{"formula": "oxygen interstitial (O_i) in the vicinity of the interface between HfO₂/SiO₂ and Si₀.₇₅Ge₀.₂₅(001) coherently strained to silicon", "case": "6.6 Å into the Si0.75Ge0.25 from interface 4, the lower (001) face of Si0.75Ge0.25 against SiO2, bonded to 2 Si at charge 0, Fermi level at the VBM of Si0.75Ge0.25, against O2 molecules", "xc": "DFT-r2SCAN", "remark": "one site in one model; not converged with the cell's size; not checked against measurements", "formation energy (q = 0) [eV]": -3.00}
{"formula": "the reaction SiH3Cl* → SiH2Cl* + H* on Co/Si-terminated CoSi(100) precovered with 3.2 Me-amd per nm²", "case": "1.56 nm² cell, Me-amd: N,N'-dimethylacetamidinate", "xc": "optB88-vdW//rev-vdW-DF2", "remark": "the same calculation in rev-vdW-DF2 missed its lab check on clean surfaces' barriers; the surface itself rearranges; the layer rearranges into a higher form than its reference, and a lower one may exist; it may split as it lands; the layer has a lower arrangement that the search missed", "energy barrier for the surface reaction from the adsorbed initial state [eV]": 0.21}
{"formula": "gas-phase proton-transfer reaction Al(CH₃)₂(OH) + H₂O → Al(CH₃)(OH)₂ + CH₄", "xc": "PW6B95-D3(BJ)//ωB97X-D3(BJ)", "ΔH of reaction at 298 K [kJ mol⁻¹]": -142.6}
{"formula": "hydroxylated α-Al2O3(0001), with 15.3 bridging OH per nm²", "case": "O atom (in a molecule with no bond to the surface; bonded to C and Ir; one of 6 alike) of intact adsorbed Ir(acac)3, coverage 0.73 per nm²", "xc": "PBEsol ΔSCF on r2SCAN+rVV10 geometries", "remark": "its lab check passed, but had no case like this", "BE(O 1s) relative to E_vac of the surface prior to adsorption (single-line experimental calibration) [eV]": 536.62, "O 1s BE shift from the substrate signal [eV]": 2.28}
{"formula": "layered hexagonal (held flat) AlN with Zn on 16.7% of the cation sites and Hf on 16.7% of the cation sites", "case": "clamped to the wurtzite phase's (0001) plane at -2% biaxial strain, one quasi-random Al32Zn8Hf8N48 cell", "xc": "DFT-r2SCAN", "remark": "not checked against measurements", "total energy difference with respect to the wurtzite-phase film [meV per formula unit]": 456.1}
{"formula": "a free-standing (-111) film of 6 cation layers cut from monoclinic (P21/c) Hf0.5Zr0.5O2", "case": "Hf and Zr in alternate planes, bare, doped with 1 Y for Hf and 1 interstitial H per 44 Å² cell, dopants in the second cation layer", "xc": "r2SCAN+rVV10", "remark": "not checked against measurements; the k-mesh can miss a band edge", "ionization potential (IP) at the face nearest the dopants [eV]": 6.80, "ionization energy I of the face farther from the dopants [eV]": 6.73, "dopant-side electron affinity [eV]": 2.90, "electron affinity Eea of the film face away from the dopants [eV]": 2.83, "computed energy gap (counting any surface states) [eV]": 3.90}
{"formula": "As• defect bonded to one each of Al, Ga and In near the Al₂O₃/In₀.₅Ga₀.₅As(001) (As-terminated) interface", "case": "1.1 Å into the In0.5Ga0.5As from interface 1, the upper As-terminated (001) face of In0.5Ga0.5As against Al2O3, total charge 0, reaction: among the atoms of As• + NH3, a step that breaks As-As and N-H and forms As-H and As-N", "xc": "HISS", "remark": "one path at one site in one model; a more direct path may be much lower; an end point may not be fully relaxed; not checked against measurements", "transition-state energy, ETS, with the bare neutral dangling bond and NH₃ in the gas phase as the energy zero [eV]": 0.89}
{"formula": "a 2-atom Rh cluster on Si(111), with one H on each top Si atom", "case": "lowest form found, including any reaction with the surface", "xc": "DFT-PBEsol", "remark": "the same calculation in r2SCAN+rVV10 missed its lab check; an atom lies within the surface; the lowest form lies wholly beneath the top layer; it reacts with the surface, and a lower structure may well be missing", "average adatom–adatom binding energy per atom of the cluster, isolated-adatom reference (positive = attractive) [eV]": 0.37, "ΔE per atom relative to bulk metal [eV]": 0.42}
{"formula": "β-Si₃N₄(0001) with NH₂ and NH coverages of 6.0 and 6.0 nm⁻²", "case": "etch step (*N)2(*NH)SiH + HCl(g) → (*N)2(*NH)SiCl + H2(g) (HCl replacing H), 1.50 nm² surface cell", "xc": "RPBE//r2SCAN+rVV10", "remark": "not checked against measurements; a proton is already shared or passed in the adsorbed state", "adsorption energy E_ads before reaction (negative = exothermic) [eV]": -0.53}
{"formula": "hydroxylated (1̄11) surface of monoclinic HfO₂ (2.3 terminal OH/nm², 2.3 bridging OH/nm², 2.3 H₂O/nm²)", "case": "surface Hf atom (bonded to 6 O, and to F of the adsorbate; 1.8 Å below the adsorbate-free surface's top heavy atom; one of 2 alike) beside reacted XeF2 (split into Xe (with no bond to the surface) and 2 × F (on Hf)), coverage 0.76 × 10¹⁴ cm⁻²", "xc": "r2SCAN+rVV10", "remark": "other products may be lower", "shortest Hf–O bond length [Å]": 2.11, "length of the longest hafnium–oxygen bond [Å]": 2.22, "hafnium–fluorine bond distance to the adsorbate [Å]": 2.01}
{"formula": "slab model of the antipolar orthorhombic Pbca Hf₀.₅Zr₀.₅O₂ (011) surface (free-standing, 3 cation layers)", "case": "indexed with a = 10.0 Å, b = 5.2 Å, c = 5.1 Å, alternating Hf/Zr layers, no adsorbates", "xc": "HSE06 on r2SCAN+rVV10 geometries", "remark": "not checked against measurements; the film left that phase as it relaxed, and what it became depends on the search; the k-mesh can miss a band edge", "two-surface average ionization energy (IE) [eV]": 7.82, "mean of the top- and bottom-surface EAs [eV]": 2.55}
{"formula": "ordered Ga₀.₁₂₅Al₀.₈₇₅N", "sg": "Cm, #8", "case": "vanadium-on-Al substitution, ordered-alloy cell, site 4b, N coordination number 4, mean interatomic distance to these N atoms 1.89 Å", "xc": "DFT-HSE06", "remark": "this method missed its lab check", "upper limit of the stable charge-state range [e]": 2, "lowest stable defect charge state [e]": -1}